Task: estimate the rev-vdW-DF2 result for the surface reaction CHCN(a) → CH(a) + CN(a) on NiSi(010) terminated by both Ni and Si atoms (cell with b < a < c).
Answer: C-C distance in the transition state (breaking bond) 1.93 Å, magnitude of the transition state's imaginary frequency (rigid slab) 334 cm-1, net Bader charge on the adsorbate in the transition state -2.17 e and zero-point correction to the forward barrier -0.06 eV

Q: What does rev-vdW-DF2 give for the reaction C2* → 2 C* on Al/Co-terminated CoAl(110) precovered with 3.3 I per nm² (A = 0.91 nm²) (remark: the barrier may be too high, as the path starts above the reactants' lowest state; the saddle has no imaginary mode on a rigid slab; the surface itself rearranges)?
A: The C-C distance in the transition state (breaking bond) is 1.97 Å and the zero-point correction to the forward barrier is -0.03 eV.